Task: estimate the RPBE//rev-vdW-DF2 result for SiFI adsorbed on Co/Si-terminated CoSi2(110) (remark: the same calculation in rev-vdW-DF2 missed its lab check).
Answer: formation energy (against HF(g), SiH4(g), HI(g) and H2(g)) -2.06 eV

Q: What does r²SCAN give for a single arsenic vacancy near the interface of fully strained In0.5Ga0.5P on (001)-oriented GaAs (depth 2.1 Å in GaAs from interface 1, 4 Ga nearest neighbours) (remark: one site in one model; the same calculation in HSE06 missed its lab check)?
A: The effective correlation energy U (charge +2) is -0.24 eV, the effective correlation energy U (charge +1) is 0.92 eV and the effective correlation energy U (charge 0) is -0.01 eV.

Q: What does PBE0-D3(BJ) on r2SCAN+rVV10 geometries give for the reaction As-As + HCl → As-Cl + H-As of one molecule with one As-As bond in amorphous As2Se3 network (typical homopolar bond of 2.52 Å, target As with 2 Se and 1 As neighbours, departing As with 2 Se and 1 As making 93° and 106° with the bond) (remark: barely checked against measurements; a learned potential made the glass; other bonds change too; probably about 0.2 eV too low, to judge by coupled cluster on molecules; the highest of 4 saddles)?
A: The transition-state energy (relative to the free gas and the empty glass) is 1.66 eV and the activation barrier (from the molecule's lowest state beside the bond) is 2.04 eV.

Task: estimate the rev-vdW-DF2//r2SCAN+rVV10 result for SiMe3(NMe2) adsorbed on hydroxylated α-Al2O3(0001), with 5.1 terminal OH and 5.1 bridging OH per nm² (non-dissociative adsorption, θ = 0.73 nm⁻²) (remark: not checked against measurements; a bond of the surface opens).
Answer: adsorption energy (negative if bound) -0.62 eV

Task: estimate the HSE result for a barium-on-molybdenum substitution (Ba_Mo) in 2H-molybdenum(IV) selenide (P63/mmc) (remark: not converged with the cell's size; a charge may not be stable).
Answer: transition level above valence band (+1/0) 0.03 eV and transition level below conduction band (+1/0) 1.39 eV

Q: What does B3LYP-D4/C-PCM give for the aqueous cleavage of the Si-O bond of SiF3-OAl(OH)3⁻ (a cluster model of a silicate of Al) by water (microsolvated by 3 additional waters, in pure water, associative channel) (remark: this method missed its lab check; the metal has fewer neighbors than in many solids, so may react far more easily than its film; the metal may hold too few waters; forms with a further bridge, which can be much lower, were left out)?
A: The Gibbs energy rise at 25 °C (between the two points that set ωB97M-V's barrier) is 50.6 kJ/mol.

Q: What does r²SCAN give for Ir interstitial in a-Ta2O5 (q = +3, cell-to-cell mean) (remark: not checked against measurements; a learned potential made the glass; may be too low, as a lower state was found)?
A: The barrier to migrate 10 Å from its lowest site is 2.73 eV.

Q: What does harmonic transition-state theory on r2SCAN+rVV10//rev-vdW-DF2 give for I transfer to the surface (AlI3* → AlI2* + I*) on the Al-terminated Al3Ti(110) slab with a preadsorbed Cl layer of 10.0 atoms nm⁻² (in-plane cell area 1.4 nm²) (remark: the same calculation in rev-vdW-DF2 missed its lab check on clean surfaces' barriers; the surface itself rearranges; the layer has a lower arrangement that the search missed; may include the slab's own magnetism; may include a further rebuilding of the surface; may be too fast, as any rise to the separated fragments isn't counted)?
A: The log10 of the forward rate constant in s⁻¹ (200 °C) is -2.6, the log10 of the forward rate constant in s⁻¹ (300 °C) is 0.1 and the log10 of the forward rate constant in s⁻¹ (400 °C) is 1.9.

Q: What does HSE06-D3(BJ)//r2SCAN+rVV10 give for a neutral Sb atom on Si's site in Si(001)-2×1 whose top layer is P, clean (in-plane supercell area of 2.36 nm²) (remark: a carrier lies partly on the slab's underside; its k-points omit Γ, so the gap may be too wide)?
A: The calculated gap of the thin slab with its surface states (with Sb in the second atomic layer) is 0.62 eV, the highest occupied level of the slab (with Sb in the second atomic layer, relative to vacuum) is -5.33 eV and the lowest unoccupied level of the slab (with Sb in the second atomic layer, relative to vacuum) is -4.71 eV.

Q: What does rev-vdW-DF2 give for CH3OH(ads) on Ru(0001) (1.9 CH3C5H4/nm² preadsorbed) (in-plane cell area 1.59 nm²)?
A: The net Bader charge on the adsorbate is -0.04 e, the work function change on adsorption is -0.23 eV and the highest harmonic wavenumber of the adsorbate is 3343 cm-1.

Q: What does HSE give for an antimony-on-zinc substitution (Sb_Zn) in rhombohedral IGZO (R3m) (ordered structure, charge state +2, 1 unpaired electron) (remark: its small supercell probably lowers the symmetry)?
A: The distance from Sb to O (the 5th nearest O) is 2.29 Å and the stretching force constant between Sb and O (the 5th nearest O) is -1.0 eV/Å².

Q: What does DD-PBE0 on HSE06 geometries give for Al on Mg's site next to Sc on Mg's site in MgO (Fm-3m) (charge +1, spin 1/2, about C2v symmetry, nucleus: Al with 6 O at 1.93 to 1.99 Å, part of the defect, 3.02 Å from the atom with the most spin)?
A: The quadrupole coupling eQVzz/h of ²⁷Al is 2.44 MHz and the net spin on the atom (in its Voronoi cell) is 0.008 electrons.

Task: estimate the GGA-PBEsol result for interstitial Cl at the ⟨100⟩ edge dislocation in W (Im-3m) (Burgers vector ⟨100⟩, line along ⟨011⟩, glide plane (011), one defect per 8.9 Å of line) (remark: the same calculation in r2SCAN missed its lab check).
Answer: binding energy to the dislocation (positive if they attract) 7.83 eV

Q: What does HSE06 on r2SCAN geometries give for an O atom (bonded to 1 In, 1 Ga and 1 Zn; 3.19 Å from the defect) at an O vacancy holding one H (charge +1; as H on metal; the missing O was bonded to 2 In and 1 Ga; nearest metals In at 2.0 Å, Ga at 2.0 Å, In at 2.1 Å, Ga at 3.2 Å and Zn at 3.6 Å) in amorphous mixed oxide of indium, gallium and zinc in the atomic proportions 2:1:2 (remark: such values missed their lab check; a learned potential made the glass; includes a lasting rearrangement of the glass; the sign means little, as η is near 1)?
A: The quadrupole coupling C_Q of ¹⁷O is 4.78 MHz.

Task: estimate the r2SCAN+rVV10 result for initially clean Co(0001) after adsorption of 9.5 Cl atoms per nm² (surface area of 0.63 nm² per cell).
Answer: mean Bader charge (added Cl bonded to 3 Co, in an fcc hollow) -0.52 e and mean Cl-Co bond length (added Cl bonded to 3 Co, in an fcc hollow) 2.343 Å

Q: What does r2SCAN molecular dynamics give for the recoil ejection of SiO from the surface of Si0.5Ge0.5(100)-(2×1), with one H on each dimer atom, then modified (added O: 6.5 per nm²) (kick along the outward normal to the group SiO as a whole with ligands that it shared with its neighbours, which has 2 Si-Si, 1 Si-Ge and 1 O-Si bonds to the surface and whose Si lies 3.56 Å below the highest atom, 1.22 nm² cell at 0 K, one trajectory after a recoil of 11.18 eV)?
A: The magnetic moment within the SiO's atomic spheres (at 7.82 fs) is 0.00 μB, the magnetic moment within the SiO's atomic spheres (at 16.11 fs) is 0.00 μB, the magnetic moment within the SiO's atomic spheres (at 26.53 fs) is 0.00 μB, the magnetic moment within the SiO's atomic spheres (at 40.03 fs) is 0.07 μB, the magnetic moment within the SiO's atomic spheres (at 55.03 fs) is 0.10 μB and the magnetic moment within the SiO's atomic spheres (at 71.53 fs) is 0.00 μB.

Q: What does rev-vdW-DF2 give for Bi_2/TiO2(110) (rutile, clean surface) (no chemical reaction with the support) (remark: the same calculation in r2SCAN+rVV10 missed its lab check; depends on the slab's thickness)?
A: The energy of the heaped or upright form less the flat-lying form is 0.50 eV.

Q: What does TASK give for interstitial O at the interfaces of SiO2 with both polar surfaces of 4H-SiC (C-face (000-1) 4H-SiC/a-SiO2 interface 2, 3.9 Å on the SiO2 side, bonded to 2 Si in the 0 state and to 2 Si in the -2 state) (remark: one site in one model; its rebonding leaves an atom further out short of a bond; the defect moves or rebonds away from this site; the same calculation in HSE06 missed its lab check)?
A: The transition level above valence band of 4H-SiC (0/-1) is 0.01 eV.

Q: What does RPBE//rev-vdW-DF2 give for CCCHCHO* on Rh(100) (remark: the same calculation in rev-vdW-DF2 missed its lab check)?
A: The formation energy (against CH4(g), H2O(g) and H2(g)) is 6.02 eV.

Q: What does rev-vdW-DF2 give for adsorbed N(CH3)2 on Mo(321) with preadsorbed C at 7.2 atoms/nm² (in-plane cell area 1.67 nm²) (remark: this method missed its lab check on clean surfaces; the surface itself rearranges)?
A: The formation energy (against CH4(g), NH3(g) and H2(g)) is -0.42 eV.

Task: estimate the r2SCAN ΔSCF result for an O atom (bonded to 3 Al at 1.87 to 1.93 Å and 1 Ti at 2.20 Å; bonded to the added Al; 2.1 Å into the amorphous Al2O3 from the electrode's outer plane) at Al on N's site (2.1 Å into the amorphous Al2O3 from the electrode's outer plane) in a stack of a-Al2O3 between two TiN(001) contacts (5.2 extra O/nm²) (remark: atoms' shifts narrowly missed their lab check; one small model of the interface; the stack has a lower, rebuilt form; includes a wider rearrangement of the stack; atoms move off their sites).
Answer: core-level O 1s binding-energy shift (relative to the same atom without the defect) 2.40 eV

Task: estimate the r²SCAN result for an extra N atom in amorphous Al60Ti40 (in one cell, at the most stable site, with nearby atoms Ti 1.98, Ti 2.00, Al 2.10, Ti 2.10, Ti 2.15, Ti 2.18 Å away, without zero-point energy) (remark: not checked against measurements; a learned potential made the glass).
Answer: solution energy at the most stable site (per atom, from N2 gas) -3.07 eV

Q: What does r²SCAN give for a Zn atom (bonded to 4 O; 2.28 Å from the defect) at an O vacancy with one H 2.7 Å away (charge -1; as H on metal; the missing O was bonded to 3 In and 1 Zn; the metals nearest to the vacant site are In at 1.5 Å, In at 2.1 Å, Zn at 2.2 Å, In at 2.4 Å and In at 3.7 Å) in amorphous indium-zinc oxide (2:1 In:Zn) (remark: such values missed their lab check; a learned potential made the glass; it may ionize in a larger cell; metals trap two of the electrons, and in HSE06 such forms are almost never as stable as charge +1; the sign means little, as η is near 1)?
A: The quadrupole coupling C_Q of ⁶⁷Zn is 13.7 MHz and the field-gradient asymmetry η is 0.96.

Q: What does r2SCAN with HSE06 band edges give for a cobalt interstitial (Co_i) in orthorhombic ordered Mg0.5Zn0.5O (Pmc21) (ordered alloy, at the chemical-potential limit that minimizes the defect formation energy, μ_Co = 0 eV referenced to the element) (remark: a lower state may be missing; not checked against measurements)?
A: The formation energy with Fermi level at valence band top (charge +1) is 0.58 eV and the formation energy with Fermi level at valence band top (charge 0) is 4.32 eV.

Task: estimate the r²SCAN result for antipolar Pbca-Hf0.75Zr0.25O2 with 6.25% of the host cations replaced by magnesium and 3.12% of the oxygen sites left vacant to compensate (stress-free, Hf23Zr7Mg2O62 SQS supercell, one configuration) (remark: not checked against measurements).
Answer: energy relative to the polar Pca21 phase -13.7 meV per formula unit

Task: estimate the PBEsol on HSE06 geometries result for Ti on Ge's site in alpha-quartz GeO2 (P3121) (charge +1, spin 1/2, about C1 symmetry, nucleus: Ti with 4 O at 1.76 to 1.99 Å, part of the defect, 1.99 Å from the atom with the most spin) (remark: a lower, rearranged state exists).
Answer: net spin on the atom (in its Voronoi cell) -0.032 electrons

Task: estimate the HSE result for Ga on Zr's site next to a vacancy of O in monoclinic ZrO2 (P21/c) (charge +2, spin 1/2, on the O site with 3 Zr at a mean 2.09 Å, about C1 symmetry, nucleus: Zr with 7 O at 2.04 to 2.28 Å, 4.7 Å from the atom with the most spin) (remark: the isotropic part is numerically unsure by about 3 MHz; the isotropic part lacks core polarization).
Answer: principal ⁹¹Zr hyperfine value (smallest in size) -1.71 MHz, principal ⁹¹Zr hyperfine value (middle in size) -1.73 MHz and principal ⁹¹Zr hyperfine value (largest in size) -5.59 MHz

Q: What does HSE06-D3(BJ)//r2SCAN+rVV10 with a ωB97M-V cluster correction give for the reaction O-BMe2* + NH3 → O-BMe(NH2)* + CH4 (co-reactant's ligand exchange; following O-H* + BMe3 → O-BMe2* + CH4; the grafted B is bonded to one O of the surface) on α-cristobalite SiO2(101) at a hydroxyl coverage of 4.9 nm⁻² (one OH per silanol Si) (in-plane supercell area of 1.63 nm²) (remark: not checked against measurements)?
A: The adsorption energy before reaction (negative if bound) is -0.98 eV, the reaction energy (from the separated reactants to the separated products) is -1.28 eV, the reaction energy (from the separated reactants to the adsorbed products, before desorption) is -1.46 eV and the desorption energy of the gaseous product is 0.19 eV.

Task: estimate the LAK on r2SCAN geometries result for an O atom (bonded to 2 In and 2 Ga; 2.97 Å from the defect) (the higher in coupling of 2 such) at interstitial H (charge -1; as a hydroxyl; nearest metals Zn at 2.7 Å, Ga at 2.7 Å, Ga at 2.9 Å, In at 2.9 Å and Ga at 3.2 Å) in amorphous In-Ga-Zn oxide (In:Ga:Zn = 1:3:2) (remark: such values missed their lab check; a learned potential made the glass; metals trap two of the electrons, and in HSE06 such forms are almost never as stable as charge +1).
Answer: quadrupole coupling C_Q of ¹⁷O 1.35 MHz

Task: estimate the optB88-vdW//rev-vdW-DF2 result for H loss from Ti(CH3)Cl3* to form Ti(CH2)Cl3* and H* on the Si-terminated (111) facet of C54-type TiSi2 already bearing 5.9 I adatoms per nm² (in-plane cell area 1.36 nm²) (remark: the same calculation in rev-vdW-DF2 missed its lab check on clean surfaces' barriers; the layer has a lower arrangement that the search missed; the surface itself rearranges; it binds differently on the clean surface).
Answer: energy of the transition state less that on the clean surface, both relative to the gas 1.37 eV

Q: What does r2SCAN on HSE06 geometries give for a complex of a nitrogen interstitial and a sulfur-on-carbon substitution (N_i–S_C) in 4H-carborundum (4H polytype, charge 0, spin 1/2, on the hexagonal site of C, about C1 symmetry, nucleus: C with 4 Si at 1.84 to 1.88 Å, 1.84 Å from the atom with the most spin) (remark: this charge is never the stable one; in a test radical the isotropic part was over 25% off the all-electron value)?
A: The isotropic ¹³C hyperfine coupling a is 44.4 MHz and the axial ¹³C hyperfine coupling b (A∥ = a + 2b) is 2.17 MHz.

Task: estimate the r²SCAN result for GaP (F-43m) with 6.25% of the P atoms replaced by C (1.5×10²¹ cm⁻³) (periodic dopants in charge state q = 0, undoped lattice parameters from r2SCAN, w/o SOC) (remark: not checked against measurements).
Answer: Fermi level below the valence band edge (undoped host with as many holes in rigid bands) 0.335 eV and density of states at the Fermi level (undoped host with as many holes in rigid bands) 7.3e+21 per eV per cm³